Calculations on NbMo in C2/m with WC yield a density of states within about 0.2 eV of the Fermi level of 0.648 states/eV per atom.
With HSE06 hybrid DFT, we obtain for Mn₂AlInN in P4/mmm (remark: doubtful: it includes the strain energy of another functional's geometry) an energy of formation of 0.00 eV/atom.
With DFT-LDA, we obtain for vanadium trifluoride oxide in Aem2 a calculated band gap of 3.01 eV.
With HSE06 hybrid DFT, we obtain for Pd₂Cu₁₃ in P1̄ a density of states within about 0.4 eV of the Fermi level of 0.248 states/eV per atom.
Calculations on SnSSe in P2 with r2SCAN+D3(BJ) yield a density of 4.494 g/cm³, a mean distance to the nearest neighbour of 2.461 Å, a lattice constant a of 3.765 Å, a lattice constant b of 5.813 Å, a lattice constant c of 3.879 Å and a β of the conventional cell of 90.02 °.
With r2SCAN meta-GGA, we obtain for Zr₄TiN₅ in C2/m (in the unit cell of Zr₄TiO₅) a density of states within about 0.2 eV of the Fermi level of 0.374 states/eV per atom.
With M06-SX, we obtain for lead niobate in Pmma a calculated band gap of 3.49 eV.
With DFT (PBEsol), we obtain for FeMn in Pmma a density of 9.177 g/cm³, a mean distance to the nearest neighbour of 2.394 Å, a lattice constant a of 3.880 Å, a lattice constant b of 2.444 Å, a lattice constant c of 4.228 Å and a mean distance from the Mn site to its 12 nearest neighbours of 2.420 Å.
Calculations on ilmenite-type magnesium metasilicate ([11̄00] axis strained uniaxially by -3%) with DFT (PBEsol) yield a mean electron mass of 0.40 m_e.
Calculations on cubic perovskite AlBiO₃ with DFT-LDA yield a volume of 10.4 Å³/atom.
Calculations on Zn2CdO3 in Cmc21 with SevenNet-0+D3(BJ) (machine-learned potential) yield an energy of formation of -1.34 eV/atom.
Calculations on Ge3Bi2Te6 in R3m (at 2 GPa) with DFT-LDA yield a density of states within about 0.4 eV of the Fermi level of 0.259 states/eV per atom.
Calculations on RbNiO6I in P312 with HSE06 hybrid DFT yield a calculated smallest direct gap of 3.234 eV.
With rev-vdW-DF2, we obtain for Mn₆NiBi₂ in P6̄2m ((101̄0) in-plane biaxial strain of -1%) (remark: doubtful) a net moment of 0.03 μB/atom.
With MS2, we obtain for GaAl₃P₂As₂ in C2 (remark: doubtful: it includes the strain energy of another functional's geometry) an energy relative to the Amm2 order of -0.132 meV/atom.
Calculations on YHBrI in P3̄m1 with rev-vdW-DF2 yield a lowest optical phonon at the zone centre (negative if imaginary) of 17.98 cm⁻¹.